First-principles data

| Formula | Symmetry | Functional | Elastic stiffness coefficient c$_{44}$ [GPa] | ν$_{VRH}$ | Longitudinal sound velocity v$_{l}$ (polycrystalline) [km s⁻¹] | Shear sound speed (polycrystalline) [km s⁻¹] | θ$_{D}$ from the mean sound velocity [K] |
|---|---|---|---|---|---|---|---|
| rhombohedral LaZnPO | #166 | PET-OMat-S (machine-learned potential) | 46.75 | 0.270 | 5.300 | 2.976 | 371.6 |